DFT results

ZnBaPF in P4/nmm, p-type conduction by HSE06 + spin-orbit coupling => absolute Seebeck coefficient S(T = 600 K) at doping level N = 1e+18 cm⁻³ 661 μV K⁻¹, absolute Seebeck coefficient S(T = 600 K) at doping level N = 1e+19 cm⁻³ 463 μV K⁻¹, absolute Seebeck coefficient S(T = 600 K) at doping level N = 1e+20 cm⁻³ 266 μV K⁻¹, absolute Seebeck coefficient S(T = 600 K) at doping level N = 1e+21 cm⁻³ 78 μV K⁻¹
BaSbSe2F in P-1, p-type conduction by HSE06 + spin-orbit coupling => absolute Seebeck coefficient S(T = 600 K) at doping level N = 1e+18 cm⁻³ 741 μV K⁻¹, absolute Seebeck coefficient S(T = 600 K) at doping level N = 1e+19 cm⁻³ 543 μV K⁻¹, absolute Seebeck coefficient S(T = 600 K) at doping level N = 1e+20 cm⁻³ 344 μV K⁻¹, absolute Seebeck coefficient S(T = 600 K) at doping level N = 1e+21 cm⁻³ 146 μV K⁻¹